DFT results

We ran HSE on a (010)-oriented surface of Tl2PbCu(NO2)6 (Fmmm) (outermost layer a half-occupied layer of Tl2O4, subsurface N, from the bulk band edges) and found that its CBM depth below vacuum is 4.32 eV.